r²SCAN on r²SCAN+rVV10 geometries predicts that an O atom (in C4H12NO3Si; bonded to C and O; accepting an H bond from O) of the adsorbed product of the step O-SiMe2(NMe2)* + O3 → O-SiMe(NMe2)(CH2-OOOH)* (earlier: SiMe2(NMe2)2 binds at O-H and loses NMe2 as HNMe2) on (101) surface of α-cristobalite SiO₂ with a single-silanol density of 4.9 nm⁻² (surface coverage 0.61 nm⁻²) (remark: the product may have lower forms) has an O Bader charge (ground state) of -0.66 e, a Q_Bader of O (final state, incl. core-hole charge) of -0.38 e and a ΔN_Bader of the adsorbate (core-hole state minus ground state, overestimates charge transfer) of 0.08. r²SCAN on r²SCAN+rVV10 geometries predicts that an O atom (bonded to C, and to Ru of the surface; one of 2 alike) of intact adsorbed CO2 on pristine RuAl(110) (surface coverage 1.00 nm⁻²) has an O Bader charge (ground state) of -1.09 e, a Q_Bader of O (final state, incl. core-hole charge) of -0.73 e and a ΔN_Bader of the adsorbate (core-hole state minus ground state, overestimates charge transfer) of 0.76.